We ran rVV10 on a two-dimensional structure of Sc$_{2}$Se$_{2}$Te (R-3m) (2 monolayers) and found that its calculated direct band gap is 1.350 eV.
When HfTiSe4 (Pc) is calculated with HSEsol (remark: doubtful: the step to a band edge, which was taken from another method's bands, may not hold here), the calculated direct band gap is 0.882 eV.